Calculated properties

LaYbO3 (Pnma), (100) surface, 6.0 Å film by PBEsol → surface energy σ 1.1 J/m²
monoclinic As2Ga3In2N3 (Cm, #8), (010) face, film 7.2 angstroms in thickness by vdW-DF2 (remark: doubtful: it includes the strain energy of another functional's geometry) → surface energy σ 0.5 J/m²
LaAu2ZnGa2 (P-3m1), (11-20) surface, 4.4 Å film by r2SCAN+D3(BJ)-ATM → surface energy σ 1.1 J/m²
orthorhombic Mg2O3Zn (Cmmm, #65), (010) face, film 6.4 angstroms in thickness by HSE06 → surface energy σ 0.8 J/m²
tetragonal Co3Fe5 (I4/mmm, #139), (100) face, film 5.9 angstroms in thickness by PET-OMat-S (machine-learned potential) → surface energy σ 2.4 J/m²
Ta3As (I-4), (100) surface, 12.9 Å film by PET-MAD-S 1.6 (machine-learned potential) → surface energy σ 2.5 J/m²
BaGeAs (P-6m2), (11-20) surface, 9.2 Å film by MACE-MPA-0 (machine-learned potential) → surface energy σ 0.4 J/m²
Nb3Pd (Cmmm), (010) surface, 8.7 Å film by PBEsol → surface energy σ 2.4 J/m²
tetragonal Pt4Si (P4/nmm, #129), (100) face, film 5.9 angstroms in thickness by PBEsol → surface energy σ 2.0 J/m²
tetragonal Al2TiV (I4/mmm, #139), (100) face, film 7.7 angstroms in thickness by HSE06 (remark: doubtful: it includes the strain energy of another functional's geometry) → surface energy σ 2.0 J/m²
tetragonal Ru2TaTi3 (P4/mmm, #123), (110) face, film 8.6 angstroms in thickness by r²SCAN → surface energy σ 2.5 J/m²
tetragonal ZrTiO4 (zirconium titanate) (P-42_1m, #113), (100) face, film 7.1 angstroms in thickness by rigid-ion Morse (force field) → surface energy σ 2.1 J/m²
BaS3 (Aea2), (010) surface, 8.6 Å film by r2SCAN+D4 → surface energy σ 0.3 J/m²
hexagonal NiPd3 (P6_3/mmc, #194), (0001) face, film 8.8 angstroms in thickness by PBEsol → surface energy σ 1.7 J/m²
tetragonal Pt8Zr (I4/mmm, #139), (100) face, film 8.4 angstroms in thickness by r²SCAN → surface energy σ 2.2 J/m²
tetragonal MoRuV (P4/nmm, #129), (101) face, film 11.5 angstroms in thickness by r2SCAN+SOC (remark: doubtful: it includes the strain energy of another functional's geometry) → surface energy σ 3.2 J/m²
rhombohedral Rb2HfCl6 (rubidium hafnium chloride) (R-3, #148), (0001) face, film 11.6 angstroms in thickness by PET-OMat-S (machine-learned potential) → surface energy σ 0.0 J/m²
tetragonal HfO4W (I4_1md, #109), (110) face, film 7.2 angstroms in thickness by PBEsol → surface energy σ 1.3 J/m²
monoclinic AlGePSr2 (P2_1/m, #11), (010) face, film 16.9 angstroms in thickness by PET-OMAD-S (machine-learned potential) → surface energy σ 0.8 J/m²
Pb2O3 (Pnma), (001) surface, 8.8 Å film by r2SCAN+rVV10 → surface energy σ 0.9 J/m²
trigonal GeNi4SiSr2 (P-3m1, #164), (10-10) face, film 3.5 angstroms in thickness by PET-OMat-S (machine-learned potential) → surface energy σ 1.4 J/m²
tetragonal CuHf3 (P4/mmm, #123), (110) face, film 6.6 angstroms in thickness by MS-PBEl (remark: doubtful: it includes the strain energy of another functional's geometry) → surface energy σ 1.9 J/m²
orthorhombic CHf3N2Nb (Imm2, #44), (010) face, film 11.3 angstroms in thickness by HSE06 (remark: doubtful: it includes the strain energy of another functional's geometry) → surface energy σ 1.6 J/m²
orthorhombic Ag5SSe2 (Imm2, #44), (100) face, film 6.6 angstroms in thickness by PBEsol (remark: doubtful: the cells may differ in a second way, such as a distortion that only some of them made, so their differences needn't come from the stated change) → surface energy σ 0.3 J/m²
tetragonal N4Ti3Zr (I4/mmm, #139), (100) face, film 10.8 angstroms in thickness by SevenNet-0 (machine-learned potential) → surface energy σ 1.4 J/m²
monoclinic Ga3La (C2/m, #12), (001) face, film 6.9 angstroms in thickness by HSE06 (remark: doubtful: it includes the strain energy of another functional's geometry) → surface energy σ 1.1 J/m²
TaCoAl2 (P4/mmm), (110) surface, 12.0 Å film by LDA (remark: doubtful: it includes the strain energy of another functional's geometry) → surface energy σ 2.6 J/m²
MnP-type zirconium monotelluride (Pnma, #62), (110) face, film 5.0 angstroms in thickness by PBEsol → surface energy σ 1.1 J/m²
rhombohedral Ag3Ga2 (R-3, #148), (10-11) face, film 12.0 angstroms in thickness by r2SCAN+SOC (remark: doubtful: it includes the strain energy of another functional's geometry) → surface energy σ 0.5 J/m²
TaRh2 (Cmmm), (010) surface, 6.0 Å film by r²SCAN → surface energy σ 2.9 J/m²
tetragonal SnTe3 (P4/nmm, #129), (100) face, film 11.0 angstroms in thickness by PBEsol → surface energy σ 0.4 J/m²
orthorhombic Mg3Pt2Zr (Pmc2_1, #26), (110) face, film 3.7 angstroms in thickness by r²SCAN → surface energy σ 1.4 J/m²